Formula & Symmetry & Method & Result \\
\hline
Sr$_5$AgO$_6$ & C2/m, #12 & r²SCAN & m$_e$* (DOS) 26 m0; effective conduction band density of states (300 K) 3.3e+21 cm⁻³; energy offset of the next same-spin conduction band 2.63 eV; hole effective mass m$_p$* 1.9 m0; valence-band density-of-states effective mass 9.6 m0; hole effective density of states (Nv) at 300 K 7.5e+20 cm⁻³ \\
NaMo$_2$O$_2$(PO$_4$)(P$_2$O$_7$) & P2$_1$/c, #14 & r2SCAN+U & m$_e$* (DOS) 5.1 m0; effective conduction band density of states (300 K) 2.9e+20 cm⁻³; energy offset of the next same-spin conduction band 0.00 eV; ΔE from CBM to opposite-spin CBM 0.12 eV; hole effective mass m$_p$* 3.5 m0; valence-band density-of-states effective mass 3.2 m0 \\
YP$_5$O$_{14}$ (yttrium ultraphosphate) & C2/c, #15 & r²SCAN & m$_e$* (DOS) 0.56 m0; effective conduction band density of states (300 K) 1e+19 cm⁻³; energy separation between the two lowest conduction bands 0.55 eV; hole effective mass m$_p$* 8.3 m0; valence-band density-of-states effective mass 5.6 m0; hole effective density of states (Nv) at 300 K 3.3e+20 cm⁻³ \\
Cs$_4$TlPu$_3$O$_{12}$ & C2/m, #12 & r²SCAN & m$_e$* (DOS) 1.9 m0; effective conduction band density of states (300 K) 6.6e+19 cm⁻³; energy offset of the next same-spin conduction band 0.34 eV; ΔE from CBM to opposite-spin CBM 0.40 eV; hole effective mass m$_p$* 5.9 m0; valence-band density-of-states effective mass 3.3 m0 \\
K$_2$ZnSnSe$_4$ & I-42m, #121 & r2SCAN+rVV10 & m$_e$* (DOS) 1.0 m0; effective conduction band density of states (300 K) 2.5e+19 cm⁻³; energy separation between the two lowest conduction bands 1.63 eV; hole effective mass m$_p$* 0.94 m0; valence-band density-of-states effective mass 2.9 m0; hole effective density of states (Nv) at 300 K 1.2e+20 cm⁻³ \\
CsLi$_2$Br$_3$ & Immm, #71 & r2SCAN+rVV10 & m$_e$* (DOS) 0.37 m0; effective conduction band density of states (300 K) 5.7e+18 cm⁻³; energy separation between the two lowest conduction bands 0.84 eV; hole effective mass m$_p$* 1.2 m0; valence-band density-of-states effective mass 1.3 m0; hole effective density of states (Nv) at 300 K 3.6e+19 cm⁻³ \\
Na3WO3N & Pmn21 & r²SCAN & m$_e$* (DOS) 0.81 m0; effective conduction band density of states (300 K) 1.8e+19 cm⁻³; energy separation between the two lowest conduction bands 1.11 eV; hole effective mass m$_p$* 9.6 m0; valence-band density-of-states effective mass 15 m0; hole effective density of states (Nv) at 300 K 1.4e+21 cm⁻³ \\
CsFeOsO$_6$ & P312, #149 & r2SCAN+U & m$_e$* (DOS) 1.9 m0; effective conduction band density of states (300 K) 6.4e+19 cm⁻³; energy offset of the next same-spin conduction band 0.28 eV; hole effective mass m$_p$* 7.8 m0; valence-band density-of-states effective mass 12 m0; hole effective density of states (Nv) at 300 K 1.1e+21 cm⁻³ \\
CuAuS$_4$ & P2$_1$/m, #11 & r²SCAN & m$_e$* (DOS) 1.3 m0; effective conduction band density of states (300 K) 3.8e+19 cm⁻³; energy separation between the two lowest conduction bands 0.71 eV; hole effective mass m$_p$* 1.0 m0; valence-band density-of-states effective mass 2.3 m0; hole effective density of states (Nv) at 300 K 8.8e+19 cm⁻³ \\
PmBiO2Br2 & P4mm & r2SCAN+rVV10 & m$_e$* (DOS) 0.29 m0; effective conduction band density of states (300 K) 3.9e+18 cm⁻³; energy separation between the two lowest conduction bands 2.55 eV; hole effective mass m$_p$* 1.6 m0; valence-band density-of-states effective mass 4.5 m0; hole effective density of states (Nv) at 300 K 2.4e+20 cm⁻³ \\
SrCa2PdO5 & Immm & r²SCAN & m$_e$* (DOS) 0.61 m0; effective conduction band density of states (300 K) 1.2e+19 cm⁻³; energy separation between the two lowest conduction bands 2.06 eV; hole effective mass m$_p$* 1.7 m0; valence-band density-of-states effective mass 4.3 m0; hole effective density of states (Nv) at 300 K 2.2e+20 cm⁻³ \\
RbCuTeBr$_6$ & C2, #5 & r2SCAN+rVV10 & m$_e$* (DOS) 6.1 m0; effective conduction band density of states (300 K) 3.8e+20 cm⁻³; energy separation between the two lowest conduction bands 0.09 eV; hole effective mass m$_p$* 13 m0; valence-band density-of-states effective mass 16 m0; hole effective density of states (Nv) at 300 K 1.7e+21 cm⁻³ \\
Rb$_2$HgCdBr$_6$ & C2/m, #12 & r2SCAN+rVV10 & m$_e$* (DOS) 0.37 m0; effective conduction band density of states (300 K) 5.6e+18 cm⁻³; energy separation between the two lowest conduction bands 3.71 eV; hole effective mass m$_p$* 0.95 m0; valence-band density-of-states effective mass 1.7 m0; hole effective density of states (Nv) at 300 K 5.4e+19 cm⁻³ \\
Cu3I2Cl & Imm2 & r2SCAN+rVV10 & m$_e$* (DOS) 0.21 m0; effective conduction band density of states (300 K) 2.5e+18 cm⁻³; energy separation between the two lowest conduction bands 2.22 eV; hole effective mass m$_p$* 0.99 m0; valence-band density-of-states effective mass 1.4 m0; hole effective density of states (Nv) at 300 K 4.2e+19 cm⁻³ \\
ordered Ba$_{0.5}$Sr$_{0.5}$S & P6$_3$/mmc, #194 & r2SCAN+rVV10 & m$_e$* (DOS) 1.4 m0; effective conduction band density of states (300 K) 3.9e+19 cm⁻³; energy separation between the two lowest conduction bands 0.61 eV; hole effective mass m$_p$* 0.66 m0; valence-band density-of-states effective mass 0.79 m0; hole effective density of states (Nv) at 300 K 1.8e+19 cm⁻³ \\
LiZrIrPb & F-43m, #216 & r²SCAN & m$_e$* (DOS) 3.8 m0; effective conduction band density of states (300 K) 1.9e+20 cm⁻³; energy separation between the two lowest conduction bands 0.15 eV; hole effective mass m$_p$* 0.72 m0; valence-band density-of-states effective mass 3.1 m0; hole effective density of states (Nv) at 300 K 1.4e+20 cm⁻³ \\
(HNO3)(XeF2) & Pnma & r2SCAN+rVV10 & m$_e$* (DOS) 5.8 m0; effective conduction band density of states (300 K) 3.5e+20 cm⁻³; energy separation between the two lowest conduction bands 0.00 eV; hole effective mass m$_p$* 12 m0; valence-band density-of-states effective mass 18 m0; hole effective density of states (Nv) at 300 K 2e+21 cm⁻³ \\
K$_3$PmTb$_2$Te$_6$ & C2/m, #12 & r2SCAN+rVV10 & m$_e$* (DOS) 1.3 m0; effective conduction band density of states (300 K) 3.8e+19 cm⁻³; energy separation between the two lowest conduction bands 0.23 eV; hole effective mass m$_p$* 0.52 m0; valence-band density-of-states effective mass 1.0 m0; hole effective density of states (Nv) at 300 K 2.5e+19 cm⁻³ \\
GdDyCu$_2$O$_2$S$_2$ & P4mm, #99 & r²SCAN & m$_e$* (DOS) 0.37 m0; effective conduction band density of states (300 K) 5.7e+18 cm⁻³; energy offset of the next same-spin conduction band 0.46 eV; hole effective mass m$_p$* 1.2 m0; valence-band density-of-states effective mass 2.7 m0; hole effective density of states (Nv) at 300 K 1.1e+20 cm⁻³ \\
KTl$_2$GaF$_6$ & Fm-3m, #225 & r²SCAN & m$_e$* (DOS) 1.2 m0; effective conduction band density of states (300 K) 3.4e+19 cm⁻³; energy separation between the two lowest conduction bands 0.97 eV; hole effective mass m$_p$* 1.6 m0; valence-band density-of-states effective mass 5.0 m0; hole effective density of states (Nv) at 300 K 2.8e+20 cm⁻³ \\
C$_{18}$H$_{13}$NO$_4$ & P-1, #2 & r2SCAN+rVV10 & m$_e$* (DOS) 5.5 m0; effective conduction band density of states (300 K) 3.2e+20 cm⁻³; energy separation between the two lowest conduction bands 0.15 eV; hole effective mass m$_p$* 23 m0; valence-band density-of-states effective mass 15 m0; hole effective density of states (Nv) at 300 K 1.4e+21 cm⁻³ \\
Ca$_2$Co(BO$_3$)$_2$ & C2/m, #12 & r2SCAN+U & m$_e$* (DOS) 27 m0; effective conduction band density of states (300 K) 3.6e+21 cm⁻³; energy offset of the next same-spin conduction band 0.77 eV; hole effective mass m$_p$* 10 m0; valence-band density-of-states effective mass 14 m0; hole effective density of states (Nv) at 300 K 1.3e+21 cm⁻³ \\
KSrMoF6 & P-31c & r2SCAN+U & m$_e$* (DOS) 0.37 m0; effective conduction band density of states (300 K) 5.7e+18 cm⁻³; energy offset of the next same-spin conduction band 1.04 eV; ΔE from CBM to opposite-spin CBM 0.16 eV; valence-band density-of-states effective mass 21 m0; hole effective density of states (Nv) at 300 K 2.4e+21 cm⁻³ \\
La$_2$CuInS$_5$ & Cmc2$_1$, #36 & r²SCAN & m$_e$* (DOS) 0.36 m0; effective conduction band density of states (300 K) 5.5e+18 cm⁻³; energy separation between the two lowest conduction bands 0.38 eV; hole effective mass m$_p$* 0.90 m0; valence-band density-of-states effective mass 1.6 m0; hole effective density of states (Nv) at 300 K 5.1e+19 cm⁻³ \\